Simulation summary

| crystal | space group | system | theory | result |
|---|---|---|---|---|
| BaGa2Al4 | Cmmm | - | PET-OMAD-S (machine-learned potential) | bulk modulus 52 GPa |
| SnSi7 | Amm2 | +0.75% uniaxial strain along [001] | DFT-r2SCAN | longest distance from Si to its first shell of neighbours 2.537 Å; mean transverse strain -0.201 % |
| GeSi2 | Imma | -1% uniaxial strain along [010] | DFT-PBEsol | lowest optical phonon at the zone centre (negative if imaginary) 96.51 cm⁻¹; mean lattice thermal conductivity at 300 K 46.95 W/(m K); mean lattice thermal conductivity at 300 K with a single isotope of each element 51.90 W/(m K) |
| Ti2GaP | Cmcm | - | DFT-r2SCAN | energy of formation -0.89 eV per atom |